Calculations on the third intermediate in the aqueous cleavage of the Si-N bond of Si(NH2)F2-N(SiH3)2 (a cluster model of silicon nitride) by H3PO4 with H3O⁺ (3 further explicit waters, etchant at 1 mol/L, its parts already together, associative path; at this point: adduct) with ωB97M-V/SMD//B3LYP-D4 yield a Wiberg index of the scissile Si–N bond to the leaving group of 0.48, an intrinsic atomic orbital partial charge on the central silicon atom of 1.88 e and an IAO charge q(N) of the leaving atom of -1.08 e. Calculations on the first intermediate in the aqueous cleavage of the Si-N bond of Si(SiH3)3-NHSiH3 (a cluster model of silicon-rich nitride) by F⁻ (3 further explicit waters, etchant at 1 mol/L, associative path; at this point: adduct) with ωB97M-V/SMD//B3LYP-D4 yield a Wiberg index of the scissile Si–N bond to the leaving group of 0.75, an intrinsic atomic orbital partial charge on the central silicon atom of 0.66 e, an IAO charge q(N) of the leaving atom of -1.13 e and a WBI(Si–F, new bond) of 0.28. Calculations on IM2 in aqueous H3PO4/H3O⁺ cleavage of the Si–N bond of the silicon nitride model cluster Si(NH2)(OH)2–NHSiH3 (3 further explicit waters, etchant at 1 mol/L, its parts already together, associative path; at this point: adduct) with ωB97M-V/SMD//B3LYP-D4 yield a Wiberg index of the scissile Si–N bond to the leaving group of 0.46, an intrinsic atomic orbital partial charge on the central silicon atom of 1.86 e and an IAO charge q(N) of the leaving atom of -0.94 e. With ωB97M-V/SMD//B3LYP-D4, we obtain for the first intermediate in the aqueous cleavage of the Si-N bond of SiF3-NHBH2 (a cluster model of SiBN) by acid hydrolysis with H3O⁺ (3 further explicit waters, etchant at 1 mol/L, associative path; at this point: adduct) a Wiberg index of the scissile Si–N bond to the leaving group of 0.71, an intrinsic atomic orbital partial charge on the central silicon atom of 2.02 e, an IAO charge q(N) of the leaving atom of -0.97 e and a WBI(Si–O, new bond) of 0.41. Calculations on the intermediate in the aqueous cleavage of the Si-N bond of Si(NH2)2(OH)-NHSiH3 (a cluster model of silicon nitride) by water (no further explicit waters, etchant at 1 mol/L, associative path; at this point: adduct) with ωB97M-V/SMD//B3LYP-D4 yield a Wiberg index of the scissile Si–N bond to the leaving group of 0.71, an intrinsic atomic orbital partial charge on the central silicon atom of 1.77 e and an IAO charge q(N) of the leaving atom of -1.19 e. Calculations on the second saddle point on the path by which water, aided by H3PO4, cleaves the Si–N bond of the SiBN model compound SiF3-NHBH2 in aqueous solution (3 further explicit waters, etchant at 1 mol/L, associative path; at this point: H transfer) with ωB97M-V/SMD//B3LYP-D4 yield a Wiberg index of the scissile Si–N bond to the leaving group of 0.69, an intrinsic atomic orbital partial charge on the central silicon atom of 1.99 e and an IAO charge q(N) of the leaving atom of -0.97 e. With ωB97M-V/SMD//B3LYP-D4, we obtain for the first transition state for cleavage of the Si-N bond in the silicon nitride cluster model Si(NH2)2(OH)-NHSiH3 by aqueous HF2⁻ (1 further explicit water, etchant at 1 mol/L, associative path; at this point: Si-F forms) a Wiberg index of the scissile Si–N bond to the leaving group of 0.75, an intrinsic atomic orbital partial charge on the central silicon atom of 1.81 e, an IAO charge q(N) of the leaving atom of -1.20 e and a Si-F WBO (bond being formed) of 0.15. With ωB97M-V/SMD//B3LYP-D4, we obtain for the third intermediate in the aqueous cleavage of the Si-N bond of Si(NH2)(OH)2-NH2 (a cluster model of silicon nitride) by HF with H3PO4 (3 further explicit waters, etchant at 1 mol/L, its parts already together, associative path; at this point: adduct) a Wiberg index of the scissile Si–N bond to the leaving group of 0.46, an intrinsic atomic orbital partial charge on the central silicon atom of 1.91 e, an IAO charge q(N) of the leaving atom of -0.76 e and a WBI(Si–F, new bond) of 0.59. Calculations on the second saddle point on the aqueous acid-hydrolysis pathway of the Si-N bond in SiF3-NHSiH3, a Si3N4 cluster model, with H3O⁺ (4 further explicit waters, etchant at 1 mol/L, associative path; at this point: 2 H transfers) with ωB97M-V/SMD//B3LYP-D4 yield a Wiberg index of the scissile Si–N bond to the leaving group of 0.63, an intrinsic atomic orbital partial charge on the central silicon atom of 2.01 e and an IAO charge q(N) of the leaving atom of -1.09 e. With ωB97M-V/SMD//B3LYP-D4, we obtain for the sixth transition state in the aqueous cleavage of the Si-N bond of Si(NH2)2(OH)-NHSiH3 (a cluster model of silicon nitride) by acid hydrolysis with H3O⁺ (6 further explicit waters, etchant at 1 mol/L, associative path; at this point: Si-N breaks) a Wiberg index of the scissile Si–N bond to the leaving group of 0.22, an intrinsic atomic orbital partial charge on the central silicon atom of 1.80 e and an IAO charge q(N) of the leaving atom of -0.97 e. Calculations on the second saddle point along the path for aqueous-phase Si–N cleavage by HF2⁻ in a SiF3–NHSiH3 cluster representing silicon nitride (4 further explicit waters, etchant at 1 mol/L, associative path; at this point: H transfer) with ωB97M-V/SMD//B3LYP-D4 yield a Wiberg index of the scissile Si–N bond to the leaving group of 0.62, an intrinsic atomic orbital partial charge on the central silicon atom of 2.04 e and an IAO charge q(N) of the leaving atom of -1.06 e.